Computed values

With r2SCAN ΔSCF on r2SCAN+rVV10 geometries, we obtain for a surface Hf atom (bonded to 6 O, and to O of the adsorbate; 1.8 Å below the adsorbate-free surface's top heavy atom) beside the adsorbed product of the step O-Ta(NtBu)(NEt2)2* + H2O → O-Ta(NtBu)(NEt2)(OH)* + HNEt2 (earlier: Ta(NtBu)(NEt2)3 binds at O-H and loses NEt2 as HNEt2) on hydroxylated monoclinic HfO<sub>2</sub>(-111) surface (2.3 terminal OH/nm², 2.3 bridging OH/nm²) (adsorbed at an areal density of 0.76/nm²) (remark: its lab check passed, but had no case like this; the product may have lower forms; less sure for a transition metal in a compound) an E<sub>B</sub>(Hf 4f7/2) − E<sub>B</sub>(substrate Hf 4f7/2) of 0.09 eV, an initial-state Hf 4f7/2 chemical shift referenced to the substrate signal of 0.03 eV and a core-hole screening contribution to the Hf 4f7/2 BE shift relative to the substrate signal of 0.06 eV.